Calculated properties

α-Al2O3, Zr atom occupying an Al lattice site (Zr_Al), charge-neutral, 1 unpaired spin / r2SCAN meta-GGA / Zr off-centering distance d_off: 0.18 Å